crystal; space group; functional; electron effective mass along a [mₑ]; conduction-band effective mass along b [mₑ]; electron effective mass along c [mₑ]
CsLaMgTe3; Cmcm, orthorhombic; r²SCAN+rVV10; 0.37; 1.1; 1.2